HfTaPt10 (space group C2/m) by r2SCAN meta-GGA => average nearest-neighbor distance around Ta (CN = 12) 2.781 Å, average nearest-neighbor distance around Hf (CN = 12) 2.799 Å